Calculated properties

[rev-vdW-DF2] H2 adsorbed on the clean Mo(110) surface, 0.89 intact molecules per nm² (remark: at best metastable, as a reacted form is lower in r2SCAN+rVV10): shortest H-Mo bond length between adsorbate and surface = 1.91 angstrom